When the O-S pair (O off-centre on a vacant Ir site and S off-centre on a vacant Ir site) in Ir [Fm-3m] (108-site supercell, 2.82 Å apart, on lattice sites 2.72 Å apart, sharing no host neighbours, O beside 3 Ir, S beside 4 Ir) is calculated with DFT-r2SCAN, the shortest sulfur-iridium distance is 2.37 angstrom and the offset Δr(S) from the lattice site is 0.95 angstrom.